First-principles data

compound, symmetry, case, theory, remark, CBM effective mass [m₀]
CsKAcBiTe4, "P2/m, no. 10", -, BEEF-vdW, -, 0.25
ordered Mg0.25Cd0.75S0.5Te0.5, "Cm, no. 8", -, r2SCAN meta-GGA, -, 0.15
Cs4Li3AgTi2Te8, "C2, no. 5", -, GGA-PBEsol, -, 1.88
ZnGePAs, "Cc, no. 9", -, GGA-PBEsol, doubtful, 0.06
ordered Sn0.25Ge0.75Se2, "C2, no. 5", -, DFT-LDA, -, 0.26
V2SeS3N6Cl4, "P1, no. 1", -, rev-vdW-DF2, doubtful, 5.17
ordered In0.8Ga0.2P, "I-4, no. 82", -, GGA-PBEsol, -, 0.06
Ca2SnS2O2, Pbam, -, GAM, -, 0.38
As2S2Se, "P21/c, no. 14", "nanosheet, 2L", HSE06+D3, -, 0.96
LaPbO2Cl, "P21/m, no. 11", -, GGA-PBEsol, -, 0.63
Ti2RuPtBi2, "I-42d, no. 122", -, DFT-LDA, doubtful, 0.67
ordered In0.2Al0.6Ga0.2Sb, "Cm, no. 8", -, r2SCAN meta-GGA, -, 0.16
YSiGeTaO8, "I-4m2, no. 119", -, GGA-PBEsol, -, 1.64
NbSe2Cl2, P-1, "sheet, 2 layers", r2SCAN+D3(BJ)-ATM, -, 2.88
ordered Al0.25In0.75As0.25Sb0.75, "Cm, no. 8", -, OFR2, doubtful: the gap is so narrow that the bands may be inverted, 0.03
ordered Ba0.5Sr0.5Bi2O4, "Cm, no. 8", -, EV93, -, 0.47